Relaxed structures from a DFT study of Ar on Rh's site at the 1/2⟨110⟩ edge dislocation in Rh (Fm-3m)

They can include metastable forms and reference structures, such as a clean host or a free molecule. Learned potentials proposed many of the starting structures, and made any amorphous part.

The defect in the dipole's cell (ArRh743), relaxed in PBEsol with the first 504 atoms held:
744
Lattice="41.6992 0 0 0.0692 26.1953 2.3156 0 0 9.2623" pbc="T T T"
Rh 36.153 1.019 0.745
Rh 38.925 1.153 0.724
Rh 0.006 1.285 0.7
Rh 11.214 1.309 0.691
Rh 2.791 1.379 0.671
Rh 5.601 1.407 0.656
Rh 8.422 1.389 0.664
Rh 22.491 7.32 0.716
Rh 25.157 7.276 0.715
Rh 27.825 7.275 0.715
Rh 30.493 7.317 0.715
Rh 19.832 7.403 0.717
Rh 33.156 7.396 0.716
Rh 17.188 7.516 0.725
Rh 35.806 7.503 0.72
Rh 38.43 7.634 0.739
Rh 33.389 0.894 0.767
Rh 14.578 7.658 0.751
Rh 12.017 7.824 0.811
Rh 41.007 7.792 0.788
Rh 1.848 7.905 0.868
Rh 4.384 7.889 0.949
Rh 9.481 7.899 0.9
Rh 6.939 7.875 0.963
Rh 7.033 3.547 1.344
Rh 12.718 3.399 1.441
Rh 1.308 3.503 1.411
Rh 9.903 3.521 1.391
Rh 4.162 3.551 1.354
Rh 29.216 2.93 1.529
Rh 31.953 3.004 1.519
Rh 34.696 3.109 1.502
Rh 37.447 3.234 1.481
Rh 15.493 3.253 1.474
Rh 40.213 3.371 1.452
Rh 21.224 9.548 1.485
Rh 23.859 9.484 1.477
Rh 26.498 9.463 1.474
Rh 29.138 9.481 1.477
Rh 31.776 9.541 1.483
Rh 18.597 9.649 1.496
Rh 34.407 9.638 1.492
Rh 15.987 9.783 1.515
Rh 37.022 9.764 1.509
Rh 13.395 9.936 1.548
Rh 39.62 9.91 1.537
Rh 34.248 16.243 1.51
Rh 36.844 16.389 1.54
Rh 0.509 10.043 1.577
Rh 3.093 10.103 1.615
Rh 5.663 10.103 1.632
Rh 8.229 10.099 1.623
Rh 10.809 10.058 1.59
Rh 39.457 16.518 1.558
Rh 0.388 16.619 1.567
Rh 10.941 16.633 1.568
Rh 3.026 16.684 1.574
Rh 5.665 16.708 1.577
Rh 8.304 16.691 1.575
Rh 5.607 5.671 1.94
Rh 2.731 5.662 2.002
Rh 8.459 5.662 1.965
Rh 11.401 5.601 2.108
Rh 16.992 5.339 2.244
Rh 35.967 5.327 2.25
Rh 14.24 5.472 2.208
Rh 38.702 5.452 2.223
Rh 41.498 5.583 2.156
Rh 30.432 11.698 2.241
Rh 7.062 25.436 2.25
Rh 22.426 5.138 2.272
Rh 25.132 5.09 2.277
Rh 27.836 5.09 2.277
Rh 30.541 5.136 2.273
Rh 19.714 5.225 2.262
Rh 33.25 5.219 2.264
Rh 33.052 11.78 2.257
Rh 35.662 11.901 2.276
Rh 38.263 12.043 2.299
Rh 14.754 12.065 2.305
Rh 12.157 12.201 2.336
Rh 40.862 12.181 2.328
Rh 32.866 18.359 2.256
Rh 35.438 18.519 2.309
Rh 38.056 18.652 2.33
Rh 1.667 18.846 2.336
Rh 40.704 18.763 2.335
Rh 4.334 18.893 2.336
Rh 7.002 18.897 2.336
Rh 9.669 18.858 2.336
Rh 34.92 25 2.33
Rh 37.693 25.135 2.309
Rh 40.458 25.262 2.287
Rh 1.52 25.368 2.266
Rh 4.286 25.429 2.251
Rh 9.834 25.385 2.261
Rh 1.765 12.274 2.36
Rh 4.365 12.309 2.383
Rh 6.959 12.308 2.386
Rh 9.555 12.281 2.368
Rh 32.139 24.871 2.355
Rh 37.538 1.086 3.05
Rh 12.607 1.247 3.021
Rh 40.314 1.221 3.028
Rh 1.398 1.339 3
Rh 4.191 1.401 2.976
Rh 7.014 1.404 2.972
Rh 9.82 1.358 2.991
Rh 23.824 7.293 3.031
Rh 26.491 7.27 3.03
Rh 29.16 7.291 3.031
Rh 21.16 7.357 3.032
Rh 31.826 7.352 3.031
Rh 34.484 7.447 3.033
Rh 18.507 7.456 3.035
Rh 15.878 7.583 3.05
Rh 37.122 7.566 3.042
Rh 31.704 13.924 3.019
Rh 34.305 14.039 3.05
Rh 32.009 0.839 3.093
Rh 34.77 0.955 3.071
Rh 13.291 7.742 3.093
Rh 39.725 7.71 3.074
Rh 0.58 7.864 3.14
Rh 36.904 14.182 3.078
Rh 13.514 14.338 3.102
Rh 39.507 14.319 3.099
Rh 0.423 14.427 3.116
Rh 10.9 14.44 3.12
Rh 3.044 14.491 3.131
Rh 5.663 14.512 3.139
Rh 8.281 14.496 3.134
Rh 36.52 20.767 3.131
Rh 39.245 20.887 3.111
Rh 0.26 20.987 3.099
Rh 11.084 21.003 3.098
Rh 2.967 21.057 3.092
Rh 5.671 21.086 3.089
Rh 8.376 21.067 3.091
Rh 3.115 7.908 3.229
Rh 10.748 7.88 3.169
Rh 33.753 20.635 3.176
Rh 5.66 7.875 3.282
Rh 8.213 7.888 3.255
Rh 2.727 3.541 3.696
Rh 5.598 3.55 3.658
Rh 8.47 3.543 3.677
Rh 11.318 3.47 3.736
Rh 30.584 2.962 3.841
Rh 33.324 3.054 3.827
Rh 36.07 3.17 3.808
Rh 14.108 3.325 3.774
Rh 38.828 3.302 3.783
Rh 41.604 3.441 3.75
Rh 22.541 9.511 3.796
Rh 25.179 9.468 3.791
Rh 27.818 9.467 3.79
Rh 30.457 9.506 3.795
Rh 19.909 9.594 3.805
Rh 33.093 9.586 3.803
Rh 17.29 9.713 3.82
Rh 35.717 9.698 3.815
Rh 38.323 9.835 3.837
Rh 14.689 9.859 3.846
Rh 32.954 16.171 3.806
Rh 35.545 16.317 3.842
Rh 1.567 23.199 3.843
Rh 9.782 23.215 3.841
Rh 4.304 23.256 3.836
Rh 7.043 23.263 3.835
Rh 12.102 10.006 3.884
Rh 40.914 9.983 3.872
Rh 1.802 10.084 3.913
Rh 4.38 10.106 3.942
Rh 6.945 10.101 3.946
Rh 9.517 10.087 3.924
Rh 38.149 16.457 3.866
Rh 12.256 16.589 3.879
Rh 40.77 16.573 3.879
Rh 1.706 16.656 3.886
Rh 4.346 16.701 3.892
Rh 6.985 16.704 3.892
Rh 9.623 16.667 3.887
Rh 35.018 22.852 3.903
Rh 37.778 22.985 3.877
Rh 40.526 23.104 3.858
Rh 9.921 5.642 4.338
Rh 4.181 5.672 4.271
Rh 7.027 5.668 4.258
Rh 1.252 5.631 4.398
Rh 15.623 5.404 4.545
Rh 12.839 5.542 4.488
Rh 40.089 5.519 4.515
Rh 23.779 5.109 4.591
Rh 26.484 5.084 4.593
Rh 29.188 5.107 4.591
Rh 21.071 5.178 4.583
Rh 31.895 5.173 4.585
Rh 18.355 5.279 4.57
Rh 34.607 5.27 4.573
Rh 37.33 5.388 4.554
Rh 29.122 11.675 4.55
Rh 31.743 11.733 4.564
Rh 34.359 11.836 4.581
Rh 36.964 11.971 4.602
Rh 13.456 12.138 4.636
Rh 39.562 12.115 4.629
Rh 34.145 18.441 4.602
Rh 36.742 18.589 4.638
Rh 39.378 18.711 4.65
Rh 36.308 25.068 4.635
Rh 39.076 25.2 4.614
Rh 0.14 25.319 4.592
Rh 11.216 25.34 4.587
Rh 2.901 25.405 4.573
Rh 5.673 25.44 4.565
Rh 8.449 25.417 4.569
Rh 0.464 12.235 4.659
Rh 10.856 12.248 4.668
Rh 3.066 12.298 4.689
Rh 5.662 12.311 4.703
Rh 8.256 12.3 4.695
Rh 0.334 18.808 4.651
Rh 11.001 18.823 4.651
Rh 3 18.874 4.652
Rh 5.669 18.9 4.652
Rh 8.336 18.883 4.652
Rh 33.53 24.933 4.658
Rh 0.006 1.285 5.331
Rh 11.214 1.309 5.322
Rh 2.791 1.379 5.302
Rh 5.601 1.407 5.287
Rh 8.422 1.389 5.295
Rh 22.491 7.32 5.347
Rh 25.157 7.276 5.346
Rh 27.825 7.275 5.346
Rh 30.493 7.317 5.347
Rh 19.832 7.403 5.348
Rh 33.156 7.396 5.347
Rh 33.389 0.894 5.398
Rh 36.153 1.019 5.376
Rh 38.925 1.153 5.355
Rh 17.188 7.516 5.356
Rh 35.806 7.503 5.351
Rh 38.43 7.634 5.37
Rh 14.578 7.658 5.382
Rh 12.017 7.824 5.443
Rh 41.007 7.792 5.419
Rh 33.005 13.975 5.351
Rh 35.604 14.11 5.38
Rh 38.204 14.253 5.405
Rh 12.208 14.394 5.427
Rh 40.813 14.378 5.423
Rh 1.733 14.465 5.44
Rh 9.59 14.474 5.443
Rh 37.885 20.829 5.435
Rh 40.603 20.94 5.42
Rh 1.614 21.026 5.41
Rh 9.729 21.04 5.409
Rh 4.32 21.077 5.406
Rh 7.023 21.083 5.405
Rh 1.848 7.905 5.5
Rh 9.481 7.899 5.531
Rh 4.354 14.506 5.452
Rh 6.972 14.509 5.454
Rh 35.145 20.702 5.464
Rh 4.384 7.889 5.58
Rh 6.939 7.875 5.594
Rh 1.308 3.503 6.042
Rh 7.033 3.547 5.975
Rh 9.903 3.521 6.022
Rh 4.162 3.551 5.985
Rh 34.696 3.109 6.133
Rh 37.447 3.234 6.112
Rh 15.493 3.252 6.105
Rh 12.718 3.399 6.072
Rh 40.213 3.371 6.083
Rh 21.224 9.548 6.116
Rh 23.859 9.484 6.108
Rh 26.498 9.463 6.105
Rh 29.138 9.481 6.108
Rh 31.776 9.541 6.114
Rh 18.597 9.649 6.127
Rh 34.407 9.638 6.123
Rh 15.987 9.783 6.147
Rh 37.022 9.764 6.14
Rh 34.248 16.243 6.141
Rh 5.673 23.266 6.15
Rh 29.216 2.93 6.161
Rh 31.953 3.004 6.15
Rh 13.395 9.936 6.179
Rh 39.62 9.91 6.169
Rh 0.509 10.043 6.208
Rh 3.093 10.103 6.246
Rh 10.809 10.058 6.221
Rh 36.844 16.389 6.171
Rh 39.457 16.518 6.189
Rh 0.388 16.619 6.198
Rh 10.941 16.633 6.199
Rh 3.026 16.684 6.205
Rh 5.665 16.708 6.208
Rh 8.304 16.691 6.206
Rh 33.633 22.782 6.235
Rh 36.4 22.92 6.205
Rh 39.153 23.047 6.183
Rh 0.198 23.155 6.166
Rh 2.935 23.233 6.154
Rh 8.413 23.245 6.153
Rh 11.152 23.174 6.163
Rh 5.663 10.103 6.263
Rh 8.229 10.099 6.254
Rh 2.731 5.662 6.633
Rh 5.607 5.671 6.571
Rh 8.459 5.662 6.597
Rh 11.401 5.601 6.739
Rh 14.24 5.472 6.839
Rh 41.498 5.583 6.787
Rh 22.426 5.138 6.903
Rh 25.132 5.09 6.908
Rh 27.836 5.09 6.908
Rh 30.541 5.136 6.904
Rh 19.714 5.225 6.893
Rh 33.25 5.219 6.895
Rh 16.992 5.339 6.875
Rh 35.967 5.327 6.881
Rh 38.702 5.452 6.854
Rh 30.432 11.698 6.872
Rh 33.052 11.78 6.888
Rh 35.662 11.901 6.907
Rh 38.263 12.043 6.93
Rh 14.754 12.065 6.936
Rh 32.866 18.359 6.887
Rh 35.438 18.519 6.94
Rh 37.693 25.135 6.94
Rh 40.458 25.262 6.919
Rh 1.52 25.368 6.897
Rh 4.286 25.429 6.883
Rh 7.062 25.436 6.881
Rh 9.834 25.385 6.892
Rh 12.157 12.201 6.967
Rh 40.862 12.181 6.959
Rh 1.765 12.274 6.991
Rh 4.365 12.309 7.014
Rh 6.959 12.308 7.017
Rh 9.555 12.281 6.999
Rh 38.056 18.652 6.961
Rh 1.667 18.846 6.967
Rh 40.704 18.763 6.967
Rh 4.334 18.893 6.967
Rh 7.002 18.897 6.967
Rh 9.669 18.858 6.967
Rh 32.139 24.871 6.986
Rh 34.92 25 6.961
Rh 1.398 1.339 7.631
Rh 4.191 1.401 7.607
Rh 7.014 1.404 7.603
Rh 9.82 1.358 7.622
Rh 31.704 13.924 7.65
Rh 32.009 0.839 7.724
Rh 34.77 0.955 7.702
Rh 37.538 1.086 7.681
Rh 12.607 1.247 7.652
Rh 40.314 1.221 7.659
Rh 23.824 7.293 7.662
Rh 26.491 7.27 7.661
Rh 29.16 7.291 7.662
Rh 21.16 7.357 7.663
Rh 31.826 7.352 7.662
Rh 34.484 7.447 7.663
Rh 18.507 7.456 7.666
Rh 15.878 7.583 7.681
Rh 37.122 7.566 7.673
Rh 13.291 7.742 7.723
Rh 39.725 7.71 7.705
Rh 34.305 14.039 7.682
Rh 36.904 14.182 7.709
Rh 13.514 14.338 7.733
Rh 39.507 14.319 7.73
Rh 0.423 14.427 7.747
Rh 39.245 20.887 7.742
Rh 0.26 20.987 7.73
Rh 11.084 21.003 7.729
Rh 2.967 21.057 7.723
Rh 5.671 21.086 7.721
Rh 8.376 21.067 7.722
Rh 0.58 7.864 7.771
Rh 10.748 7.88 7.8
Rh 10.9 14.44 7.751
Rh 3.044 14.491 7.762
Rh 5.663 14.512 7.77
Rh 8.281 14.496 7.765
Rh 33.753 20.635 7.808
Rh 36.52 20.767 7.763
Rh 3.115 7.909 7.86
Rh 5.66 7.875 7.913
Rh 8.213 7.888 7.885
Rh 2.727 3.541 8.327
Rh 5.598 3.55 8.288
Rh 8.47 3.543 8.308
Rh 36.07 3.17 8.439
Rh 14.108 3.325 8.405
Rh 38.828 3.302 8.414
Rh 41.604 3.441 8.381
Rh 11.318 3.469 8.366
Rh 22.541 9.511 8.427
Rh 25.179 9.468 8.421
Rh 27.818 9.467 8.421
Rh 30.457 9.506 8.426
Rh 19.909 9.594 8.436
Rh 33.093 9.586 8.434
Rh 35.717 9.698 8.446
Rh 32.954 16.171 8.437
Rh 30.584 2.962 8.472
Rh 33.324 3.054 8.457
Rh 17.29 9.713 8.451
Rh 38.323 9.835 8.468
Rh 14.689 9.859 8.477
Rh 12.102 10.006 8.515
Rh 40.914 9.983 8.503
Rh 1.802 10.084 8.544
Rh 35.545 16.317 8.473
Rh 38.149 16.457 8.497
Rh 12.256 16.589 8.51
Rh 40.77 16.573 8.51
Rh 1.706 16.656 8.517
Rh 4.346 16.701 8.523
Rh 6.985 16.704 8.523
Rh 9.623 16.667 8.518
Rh 35.018 22.852 8.534
Rh 37.778 22.985 8.508
Rh 40.526 23.104 8.489
Rh 1.567 23.199 8.474
Rh 9.782 23.215 8.472
Rh 4.304 23.256 8.467
Rh 7.043 23.263 8.466
Rh 4.38 10.106 8.573
Rh 6.945 10.101 8.577
Rh 9.517 10.087 8.555
Rh 4.181 5.672 8.902
Rh 7.027 5.668 8.889
Rh 1.251 5.631 9.029
Rh 9.921 5.642 8.969
Rh 12.839 5.542 9.119
Rh 40.089 5.519 9.145
Rh 23.779 5.109 9.221
Rh 26.484 5.084 9.224
Rh 29.188 5.107 9.222
Rh 21.071 5.178 9.214
Rh 31.895 5.173 9.216
Rh 18.355 5.279 9.201
Rh 34.607 5.27 9.204
Rh 15.623 5.404 9.176
Rh 37.33 5.388 9.185
Rh 29.122 11.675 9.181
Rh 31.743 11.733 9.195
Rh 34.359 11.836 9.212
Rh 36.964 11.971 9.233
Rh 34.145 18.441 9.233
Rh 39.076 25.2 9.245
Rh 0.14 25.319 9.223
Rh 11.216 25.34 9.218
Rh 2.901 25.405 9.204
Rh 5.673 25.44 9.196
Rh 8.449 25.417 9.2
Rh 13.456 12.138 9.266
Rh 39.562 12.115 9.259
Rh 0.464 12.235 9.29
Rh 10.856 12.248 9.299
Rh 3.066 12.298 9.32
Rh 5.662 12.311 9.334
Rh 8.256 12.3 9.326
Rh 36.742 18.589 9.269
Rh 39.378 18.711 9.28
Rh 0.334 18.808 9.282
Rh 11.001 18.823 9.282
Rh 3 18.874 9.282
Rh 5.669 18.9 9.283
Rh 8.336 18.883 9.282
Rh 33.53 24.933 9.288
Rh 36.308 25.068 9.266
Rh 33.005 13.975 9.982
Rh 35.604 14.11 10.011
Rh 38.204 14.253 10.035
Rh 1.614 21.026 10.041
Rh 9.729 21.04 10.04
Rh 4.32 21.078 10.036
Rh 7.023 21.083 10.036
Rh 12.208 14.394 10.057
Rh 40.813 14.378 10.054
Rh 1.733 14.465 10.071
Rh 4.354 14.506 10.083
Rh 6.972 14.509 10.085
Rh 9.59 14.474 10.074
Rh 35.145 20.702 10.095
Rh 37.885 20.829 10.066
Rh 40.603 20.94 10.051
Rh 36.4 22.92 10.836
Rh 39.153 23.047 10.813
Rh 0.198 23.155 10.796
Rh 2.935 23.233 10.785
Rh 8.413 23.245 10.784
Rh 11.152 23.174 10.794
Rh 5.673 23.266 10.781
Rh 33.633 22.782 10.866
Rh 16.779 1.037 0.736
Rh 13.998 1.18 0.717
Rh 25.089 0.735 0.794
Rh 27.871 0.745 0.799
Rh 22.318 0.782 0.779
Rh 30.636 0.799 0.788
Rh 19.552 0.899 0.755
Rh 23.941 16.064 1.435
Rh 26.509 16.065 1.425
Rh 29.078 16.059 1.437
Rh 23.74 2.927 1.526
Rh 26.478 2.904 1.531
Rh 21.002 3.004 1.513
Rh 18.253 3.118 1.496
Rh 21.355 16.111 1.471
Rh 31.661 16.114 1.471
Rh 18.766 16.243 1.508
Rh 16.176 16.404 1.54
Rh 13.567 16.534 1.557
Rh 25.231 18.311 2.1
Rh 27.793 18.272 2.111
Rh 22.575 11.702 2.242
Rh 25.194 11.662 2.23
Rh 27.812 11.66 2.231
Rh 22.701 18.234 2.167
Rh 30.329 18.256 2.182
Rh 19.957 11.787 2.26
Rh 17.35 11.913 2.279
Rh 20.156 18.357 2.258
Rh 17.584 18.534 2.307
Rh 14.967 18.666 2.326
Rh 12.326 18.779 2.333
Rh 20.935 24.87 2.34
Rh 18.134 25.015 2.316
Rh 15.36 25.16 2.301
Rh 12.594 25.288 2.282
Rh 23.733 24.771 2.377
Rh 26.571 24.771 2.391
Rh 29.372 24.797 2.385
Rh 15.389 1.11 3.044
Rh 21.31 13.927 3.021
Rh 23.911 13.868 2.994
Rh 26.506 13.856 2.983
Rh 29.102 13.865 2.993
Rh 26.477 0.732 3.114
Rh 20.939 0.835 3.083
Rh 23.7 0.75 3.103
Rh 29.255 0.769 3.113
Rh 18.171 0.962 3.06
Rh 18.709 14.046 3.052
Rh 16.115 14.199 3.079
Rh 19.142 20.63 3.127
Rh 16.464 20.785 3.117
Rh 13.784 20.906 3.104
Rh 30.891 20.532 3.297
Ar 22.191 20.637 3.293
Rh 25.28 20.497 3.44
Rh 28.038 20.497 3.41
Rh 25.225 16.065 3.74
Rh 27.792 16.057 3.742
Rh 25.108 2.908 3.845
Rh 27.85 2.917 3.847
Rh 22.371 2.96 3.834
Rh 19.629 3.056 3.82
Rh 16.874 3.186 3.802
Rh 22.653 16.087 3.768
Rh 30.369 16.076 3.768
Rh 20.06 16.164 3.806
Rh 17.476 16.332 3.843
Rh 14.876 16.473 3.865
Rh 32.249 22.716 3.938
Rh 20.726 22.763 3.947
Rh 18.001 22.87 3.889
Rh 15.256 23.011 3.871
Rh 12.516 23.126 3.854
Rh 26.621 22.636 4.022
Rh 29.44 22.64 3.996
Rh 23.84 22.67 4.049
Rh 26.521 18.282 4.412
Rh 26.502 11.656 4.545
Rh 23.971 18.284 4.452
Rh 29.063 18.251 4.459
Rh 31.595 18.293 4.536
Rh 21.266 11.737 4.567
Rh 23.885 11.676 4.551
Rh 18.652 11.846 4.585
Rh 16.051 11.988 4.606
Rh 21.413 18.239 4.562
Rh 18.888 18.465 4.598
Rh 16.283 18.603 4.636
Rh 13.65 18.726 4.646
Rh 19.52 24.947 4.65
Rh 16.74 25.093 4.627
Rh 13.976 25.226 4.607
Rh 22.336 24.79 4.665
Rh 25.179 24.781 4.715
Rh 27.984 24.785 4.712
Rh 30.761 24.829 4.687
Rh 13.998 1.18 5.349
Rh 22.612 13.891 5.32
Rh 25.209 13.86 5.3
Rh 27.803 13.855 5.301
Rh 30.403 13.886 5.321
Rh 25.088 0.733 5.427
Rh 27.872 0.748 5.431
Rh 22.319 0.777 5.413
Rh 30.636 0.799 5.42
Rh 19.555 0.894 5.388
Rh 16.779 1.038 5.368
Rh 20.009 13.977 5.352
Rh 17.413 14.126 5.382
Rh 14.816 14.27 5.406
Rh 17.858 20.719 5.448
Rh 15.133 20.848 5.427
Rh 12.431 20.958 5.416
Rh 32.35 20.573 5.536
Rh 20.619 20.554 5.6
Rh 29.445 20.502 5.686
Rh 23.838 20.487 5.814
Rh 26.602 20.493 5.756
Rh 21.003 3.003 6.143
Rh 18.256 3.117 6.125
Rh 21.358 16.108 6.109
Rh 23.939 16.071 6.07
Rh 26.509 16.058 6.054
Rh 29.079 16.058 6.068
Rh 31.662 16.114 6.102
Rh 18.771 16.251 6.142
Rh 23.738 2.927 6.156
Rh 26.477 2.904 6.16
Rh 16.177 16.404 6.171
Rh 13.567 16.534 6.188
Rh 22.243 22.602 6.246
Rh 19.391 22.796 6.226
Rh 16.632 22.944 6.195
Rh 13.886 23.071 6.178
Rh 28.022 22.629 6.333
Rh 30.852 22.662 6.278
Rh 25.197 22.641 6.35
Rh 25.245 18.277 6.737
Rh 27.795 18.269 6.743
Rh 22.695 18.289 6.791
Rh 30.329 18.256 6.813
Rh 22.574 11.702 6.875
Rh 25.193 11.662 6.862
Rh 27.812 11.66 6.862
Rh 19.957 11.787 6.891
Rh 17.35 11.915 6.91
Rh 20.155 18.351 6.899
Rh 17.582 18.53 6.937
Rh 15.358 25.161 6.933
Rh 12.595 25.287 6.912
Rh 14.967 18.667 6.956
Rh 12.326 18.778 6.964
Rh 23.733 24.769 6.998
Rh 26.583 24.78 7.037
Rh 29.374 24.797 7.017
Rh 20.939 24.861 6.963
Rh 18.132 25.019 6.956
Rh 21.31 13.936 7.649
Rh 23.912 13.871 7.623
Rh 26.506 13.852 7.615
Rh 29.102 13.865 7.624
Rh 26.481 0.733 7.746
Rh 20.935 0.837 7.713
Rh 23.703 0.752 7.735
Rh 29.254 0.766 7.744
Rh 18.167 0.965 7.692
Rh 15.39 1.108 7.674
Rh 18.71 14.05 7.684
Rh 16.114 14.197 7.71
Rh 16.48 20.785 7.747
Rh 13.785 20.907 7.736
Rh 19.193 20.641 7.763
Rh 30.898 20.531 7.926
Rh 22.235 20.535 7.994
Rh 28.019 20.494 8.044
Rh 25.227 20.499 8.064
Rh 16.876 3.184 8.431
Rh 22.653 16.084 8.399
Rh 25.227 16.059 8.373
Rh 27.793 16.055 8.373
Rh 30.369 16.075 8.399
Rh 20.065 16.177 8.444
Rh 25.107 2.908 8.475
Rh 27.847 2.913 8.477
Rh 22.371 2.96 8.468
Rh 19.631 3.057 8.451
Rh 17.475 16.331 8.473
Rh 14.875 16.472 8.496
Rh 20.801 22.7 8.529
Rh 18.011 22.877 8.527
Rh 15.259 23.011 8.502
Rh 12.517 23.126 8.484
Rh 23.723 22.614 8.615
Rh 29.439 22.635 8.624
Rh 32.248 22.717 8.569
Rh 26.604 22.636 8.664
Rh 26.52 18.279 9.045
Rh 23.965 18.269 9.066
Rh 29.063 18.25 9.089
Rh 21.265 11.738 9.198
Rh 23.885 11.677 9.182
Rh 26.503 11.656 9.176
Rh 18.652 11.847 9.215
Rh 16.051 11.988 9.238
Rh 21.43 18.298 9.173
Rh 31.595 18.293 9.168
Rh 18.876 18.453 9.238
Rh 13.976 25.226 9.239
Rh 16.279 18.602 9.265
Rh 13.649 18.726 9.277
Rh 22.333 24.807 9.292
Rh 25.15 24.768 9.334
Rh 27.977 24.779 9.343
Rh 30.76 24.828 9.318
Rh 19.536 24.936 9.273
Rh 16.745 25.09 9.258
Rh 25.206 13.868 9.934
Rh 27.802 13.856 9.933
Rh 22.61 13.891 9.951
Rh 30.403 13.887 9.952
Rh 20.01 13.978 9.984
Rh 17.412 14.124 10.013
Rh 14.815 14.27 10.037
Rh 20.517 20.545 10.044
Rh 12.427 20.958 10.047
Rh 17.839 20.721 10.064
Rh 15.129 20.847 10.053
Rh 32.349 20.574 10.168
Rh 23.836 20.507 10.291
Rh 29.45 20.502 10.308
Rh 26.605 20.501 10.368
Rh 22.228 22.688 10.81
Rh 16.63 22.942 10.826
Rh 13.885 23.071 10.807
Rh 30.85 22.662 10.909
Rh 19.429 22.786 10.859
Rh 25.15 22.622 10.978
Rh 28.029 22.626 10.963
